Calculated properties

We ran LC-ωPBE-D3(BJ)/SMD//B3LYP-D4 with no outer waters and a literature proton hydration energy on the aqueous equilibrium [As(C4H4O6)(OH)] ⇌ [As(C4H3O6)(OH)]⁻ + H⁺ (ligand, in any protonation state: L-tartrate) (remark: the same calculation in ωB97M-V/SMD missed its lab check; the method's mean absolute error on like measurements is 4.1 log units) and found that its pKa at 25 °C is 3.7.

We ran ωB97M-V/SMD//B3LYP-D4 with no outer waters and a literature proton hydration energy on the aqueous equilibrium [Ce(SO4)(H2O)7]²⁺ + H2O ⇌ [Ce(SO4)(OH)(H2O)7]⁺ + H⁺ (ligand, in any protonation state: sulfate) (remark: this method missed its lab check; the method's mean absolute error on like measurements is 4.1 log units) and found that its pKa at 25 °C is -3.2 and its standard Gibbs energy of reaction at 25 °C is -18.5 kJ/mol.

When [Ru(C₂H₇NO)(H₂O)₄]²⁺(aq) + H₂O(aq) ⇌ [Ru(C₂H₇NO)(OH)(H₂O)₄]⁺(aq) + H⁺(aq) (ligand, in any protonation state: ethanolamine) is calculated with PBE0-D3(BJ)/SMD//B3LYP-D4 with 12 explicit outer waters (remark: the same calculation in ωB97M-V/SMD missed its lab check; the method's mean absolute error on like measurements is 2.2 log units), the pKa at 25 °C is 8.5.

When the reaction [Ru(SO₄)(H₂O)₅](aq) ⇌ [Ru(SO₄)(OH)(H₂O)₄]⁻(aq) + H⁺(aq) (ligand, in any protonation state: sulfate) is calculated with LC-ωPBE-D3(BJ)/SMD//B3LYP-D4 with no outer waters and a literature proton hydration energy (remark: the same calculation in ωB97M-V/SMD missed its lab check; the method's mean absolute error on like measurements is 4.1 log units; a structure keeps a stray imaginary mode), the pKa at 25 °C is 14.3.

When the aqueous equilibrium [Hg(C3H3O4)(OH)(H2O)2] ⇌ [Hg(C3H2O4)(OH)(H2O)]⁻ + H2O + H⁺ (ligand, in any protonation state: malonate) is calculated with PBE0-D3(BJ)/SMD//B3LYP-D4 with no outer waters and a literature proton hydration energy (remark: the same calculation in ωB97M-V/SMD missed its lab check; the method's mean absolute error on like measurements is 4.1 log units), the pKa at 25 °C is 3.7.

When the reaction [TaOF₂(OH)₂(H₂O)]⁻(aq) ⇌ [TaOF₂(OH)₃]²⁻(aq) + H⁺(aq) is calculated with ωB97M-V/C-PCM//B3LYP-D4 with no outer waters and a literature proton hydration energy (remark: the same calculation in ωB97M-V/SMD missed its lab check), the pKa at 25 °C is 11.6.

When the aqueous equilibrium [Sr(C2H5O7P2)(H2O)7]⁻ ⇌ [Sr(C2H4O7P2)(H2O)5]²⁻ + 2 H2O + H⁺ (ligand, in any protonation state: 1-hydroxyethane-1,1-diphosphonate) is calculated with ωB97M-V/C-PCM//B3LYP-D4 with no outer waters and a literature proton hydration energy (remark: the same calculation in ωB97M-V/SMD missed its lab check), the pKa at 25 °C is 17.3.

When [Fe(C₃H₄N₂)₂(H₂O)₄]³⁺(aq) ⇌ [Fe(C₃H₄N₂)₂(OH)(H₂O)₃]²⁺(aq) + H⁺(aq) (ligand, in any protonation state: pyrazole) is calculated with ωB97M-V/SMD//B3LYP-D4 with no outer waters and a literature proton hydration energy (remark: this method missed its lab check; the method's mean absolute error on like measurements is 4.1 log units), the pKa at 25 °C is -7.2 and the standard Gibbs energy of reaction at 25 °C is -41.0 kJ/mol.

We ran ωB97M-V/SMD//B3LYP-D4 with no outer waters and a literature proton hydration energy on the aqueous equilibrium [Ba(C2H4NO2)(H2O)8]⁺ ⇌ [Ba(C2H4NO2)(OH)(H2O)6] + H2O + H⁺ (ligand, in any protonation state: glycinate) (remark: this method missed its lab check; the method's mean absolute error on like measurements is 4.1 log units) and found that its pKa at 25 °C is 16.4 and its standard Gibbs energy of reaction at 25 °C is 93.8 kJ/mol.

When the solution-phase equilibrium [Y(HSO₄)(H₂O)₈]²⁺ ⇌ [Y(SO₄)(H₂O)₇]⁺ + H⁺ + H₂O (solvent: water) (ligand, in any protonation state: sulfate) is calculated with ωB97M-V/SMD//B3LYP-D4 with no outer waters and a literature proton hydration energy (remark: this method missed its lab check; the method's mean absolute error on like measurements is 4.1 log units), the pKa at 25 °C is -7.5 and the standard Gibbs energy of reaction at 25 °C is -42.8 kJ/mol.

When the aqueous-phase H⁺ dissociation step from C₄H₅O₅⁻ to C₄H₄O₅²⁻ (ligand, in any protonation state: L-malate) is calculated with ωB97M-V/SMD//B3LYP-D4 with 12 explicit outer waters plus a DLPNO-CCSD(T) correction found without them (remark: the method's mean absolute error on like measurements is 1.0 log units), the pKa at 25 °C is 4.8.

When the solution-phase equilibrium [Cd(C₂H₈N₂)(H₂O)₄]²⁺ ⇌ [Cd(C₂H₈N₂)(OH)(H₂O)₂]⁺ + H⁺ + H₂O (solvent: water) (ligand, in any protonation state: ethylenediamine) is calculated with ωB97M-V/C-PCM//B3LYP-D4 with no outer waters and a literature proton hydration energy (remark: the same calculation in ωB97M-V/SMD missed its lab check), the pKa at 25 °C is 9.4.

When the reaction [Au(C₂H₄NO₂)(H₂O)](aq) ⇌ [Au(C₂H₄NO₂)(OH)]⁻(aq) + H⁺(aq) (ligand, in any protonation state: glycinate) is calculated with DLPNO-CCSD(T)/CBS//B3LYP-D4 plus ωB97M-V/SMD solvation with no outer waters and a literature proton hydration energy (remark: the same calculation in ωB97M-V/SMD missed its lab check; the method's mean absolute error on like measurements is 4.4 log units), the pKa at 25 °C is 5.9.

We ran ωB97M-V/C-PCM//B3LYP-D4 with no outer waters and a literature proton hydration energy on the reaction [WO₂(H₃SiO₄)₂(H₂O)₂](aq) ⇌ [WO₂(H₃SiO₄)₂(OH)]⁻(aq) + H₂O + H⁺(aq) (ligand, in any protonation state: silicate) (remark: the same calculation in ωB97M-V/SMD missed its lab check) and found that its pKa at 25 °C is 3.0.

When the reaction [Sn(C₃H₂O₄)(H₂O)₂](aq) ⇌ [Sn(C₃H₂O₄)(OH)]⁻(aq) + H₂O + H⁺(aq) (ligand, in any protonation state: malonate) is calculated with ωB97M-V/SMD//B3LYP-D4 with no outer waters and a literature proton hydration energy (remark: this method missed its lab check; the method's mean absolute error on like measurements is 4.1 log units), the pKa at 25 °C is 1.3 and the standard Gibbs energy of reaction at 25 °C is 7.6 kJ/mol.

We ran PBE0-D3(BJ)/SMD//B3LYP-D4 with no outer waters and a literature proton hydration energy on [Ce(C₄H₅O₆)(H₂O)₆]³⁺(aq) ⇌ [Ce(C₄H₄O₆)(H₂O)₆]²⁺(aq) + H⁺(aq) (ligand, in any protonation state: L-tartrate) (remark: the same calculation in ωB97M-V/SMD missed its lab check; the method's mean absolute error on like measurements is 4.1 log units) and found that its pKa at 25 °C is -3.2.

We ran r2SCAN-D4/SMD//B3LYP-D4 with no outer waters and a literature proton hydration energy on the aqueous equilibrium [Pd(C3H3O4)(H2O)3]⁺ ⇌ [Pd(C3H2O4)(H2O)2] + H2O + H⁺ (ligand, in any protonation state: malonate) (remark: the same calculation in ωB97M-V/SMD missed its lab check; the method's mean absolute error on like measurements is 4.0 log units) and found that its pKa at 25 °C is -4.0.

We ran LC-ωPBE-D3(BJ)/SMD//B3LYP-D4 with no outer waters and a literature proton hydration energy on the aqueous equilibrium [As(C₂O₄)(OH)₄]⁻ ⇌ [AsO₂(C₂O₄)(OH)]²⁻ + H₂O + H⁺ (ligand, in any protonation state: oxalate) (remark: the same calculation in ωB97M-V/SMD missed its lab check; the method's mean absolute error on like measurements is 4.1 log units) and found that its pKa at 25 °C is 12.6.

We ran ωB97M-V/SMD//B3LYP-D4 with 12 explicit outer waters on [Au(C₂H₈N₂)(H₂O)₂]³⁺(aq) ⇌ [Au(C₂H₈N₂)(OH)(H₂O)]²⁺(aq) + H⁺(aq) (ligand, in any protonation state: ethylenediamine) (remark: this method missed its lab check; the method's mean absolute error on like measurements is 1.6 log units) and found that its pKa at 25 °C is -1.2 and its standard Gibbs energy of reaction at 25 °C is -6.6 kJ/mol.